First-principles data

crystal; case; theory; remark; result
bare WC(0001), ending in W; ordered monolayer of the phosphonic acid C4H11O3P (R-PO(OH)2 → RPO3H* + ½ H2, R = butyl), Γ = 3.9 molecules nm⁻², 2/cell; rev-vdW-DF2; "this kind of calculation missed its lab check; such changes were mostly too negative"; change in work function on coating -2.76 eV
pristine Cu(110); ordered monolayer of the carboxylic acid C11H5F17O2 (R-COOH → RCOO* + ½ H2, R = 1H,1H,2H,2H-perfluorodecyl), Γ = 2.79 molecules nm⁻², 1/cell; r2SCAN+rVV10 on rev-vdW-DF2 geometries; "this kind of calculation missed its lab check; such changes were mostly too negative; a thicker slab binds a little more weakly"; change in work function on coating 0.87 eV
adsorbate-free W2N(001) (tetragonal, β-Mo2N prototype); ordered monolayer of the thiol C18H38S (R-SH → RS* + ½ H2, R = octadecyl), Γ = 3.64 molecules nm⁻², 2/cell; rev-vdW-DF2; "this kind of calculation missed its lab check; such changes were mostly too negative"; change in work function on coating -0.68 eV
bare Al(111); ordered monolayer of the sulfonic acid C8H18O3S (R-SO3H → RSO3* + ½ H2, R = octyl), 4.84 molecules per nm², 1 per cell; optB88-vdW on rev-vdW-DF2 geometries; "this kind of calculation missed its lab check; such changes were mostly too negative; noisy by about 0.05 eV; a thicker slab binds a little more weakly"; change in work function on coating -1.92 eV
pristine Ni(111); ordered monolayer of the amine C18H39N (R-NH2 → RNH2*, R = octadecyl), Γ = 5.5 molecules nm⁻², 2/cell; rev-vdW-DF2; "this kind of calculation missed its lab check; such changes were mostly too negative"; change in work function on coating -3.41 eV
α-quartz SiO2(10-10) with 7.6 vicinal silanols per nm²; ordered monolayer of the aminosilane C12H29NSi (O-H* + R-SiMe2(NMe2) → O-SiMe2R* + HNMe2, R = octyl), 2.55 molecules per nm², 2 per cell; r2SCAN+rVV10 on rev-vdW-DF2 geometries; "this kind of calculation missed its lab check; such changes were mostly too negative"; change in work function on coating (the step in the vacuum level, with no band bending) -1.09 eV
rutile SnO2, clean (110) surface; ordered monolayer of the phosphonic acid C12H24F3O3P (R-PO(OH)2 → RPO3H* + H*, R = 12,12,12-trifluorododecyl, H* on a surface anion), Γ = 3.11 molecules nm⁻², 2/cell; rev-vdW-DF2; "this kind of calculation missed its lab check; sensitive to the slab's thickness; such changes were mostly too negative; a proton has passed between the heads, so the equation gives their average form"; change in work function on coating (the step in the vacuum level, with no band bending) -0.76 eV
pristine Pt(111); ordered monolayer of the alkyne C12H5F17 (R-C≡CH → RCC* + ½ H2, R = 1H,1H,2H,2H-perfluorodecyl), Γ = 3 molecules nm⁻², 1/cell; BEEF-vdW on rev-vdW-DF2 geometries; "this kind of calculation missed its lab check; such changes were mostly too negative"; change in work function on coating -0.35 eV